Task: estimate the r²SCAN+rVV10 shifted to the HSE06 gap result for TlGaPaCl6 (P-31c).
Answer: optical absorption edge at 1 μm⁻¹ (direct transitions only) 4.71 eV, theoretical E_onset − Eg 1.31 eV, optical absorption edge at 10 μm⁻¹ (direct transitions only) 5.71 eV, coefficient of direct absorption for 589 nm light 0.00 per μm and theoretical maximum power conversion efficiency of a 0.5 μm thick solar cell from direct absorption 0.2 %

Q: What does r²SCAN+rVV10 shifted to the HSE06 gap give for BaAl2Se2S2 (Cccm)?
A: The optical absorption edge at 1 μm⁻¹ (direct transitions only) is 4.67 eV, the theoretical E_onset − Eg is 0.34 eV, the optical absorption edge at 10 μm⁻¹ (direct transitions only) is 5.29 eV, the coefficient of direct absorption for 589 nm light is 0.00 per μm and the theoretical maximum power conversion efficiency of a 0.5 μm thick solar cell from direct absorption is 0.0 %.

Q: What does r²SCAN+rVV10 shifted to the HSE06 gap give for delta-Cd(IO3)2?
A: The optical absorption edge at 1 μm⁻¹ (direct transitions only) is 4.80 eV, the theoretical E_onset − Eg is 0.14 eV, the optical absorption edge at 10 μm⁻¹ (direct transitions only) is 4.95 eV, the coefficient of direct absorption for 589 nm light is 0.00 per μm and the theoretical maximum power conversion efficiency of a 0.5 μm thick solar cell from direct absorption is 0.0 %.

Q: What does r²SCAN+rVV10 shifted to the HSE06 gap give for Sr4N2IBr (R-3m)?
A: The optical absorption edge at 1 μm⁻¹ (direct transitions only) is 2.91 eV, the theoretical E_onset − Eg is 0.03 eV, the optical absorption edge at 10 μm⁻¹ (direct transitions only) is 3.62 eV, the coefficient of direct absorption for 589 nm light is 0.00 per μm and the theoretical maximum power conversion efficiency of a 0.5 μm thick solar cell from direct absorption is 5.6 %.